Computed values

Calculations on Hf(OiPr)4 adsorbed on Si(100)-(2×1), with one H on each dimer atom (associative (non-dissociative) adsorption at 0.42 nm⁻²) with RPBE-D3//r2SCAN+rVV10 (remark: not checked against measurements; counts from the monomer, though the vapour can be largely dimers) yield an adsorbate binding energy Eb (more negative = stronger binding) of -0.75 eV.

Calculations on AlCl₃ adsorbed on Si-CH₃-terminated a-SiO₂ (4.1 Si-CH₃ nm⁻²) (associative (non-dissociative) adsorption at 0.69 nm⁻²) with RPBE-D3//r2SCAN+rVV10 (remark: not checked against measurements; one small patch, and a learned potential made the glass; counts from the monomer, though the vapour can be largely dimers) yield an adsorbate binding energy Eb (more negative = stronger binding) of -1.14 eV.

With RPBE-D3//r2SCAN+rVV10, we obtain for TiCl4 adsorbed on bare monoclinic HfO2(-111) (coverage 0.76 per nm², intact) (remark: not checked against measurements) an adsorbate binding energy Eb (more negative = stronger binding) of -2.26 eV.

With r2SCAN+rVV10, we obtain for O3 adsorbed on fluorinated α-Al2O3(0001), with 15.3 bridging F per nm² (coverage 0.73 per nm², intact) (remark: not checked against measurements) an adsorbate binding energy Eb (more negative = stronger binding) of -0.21 eV.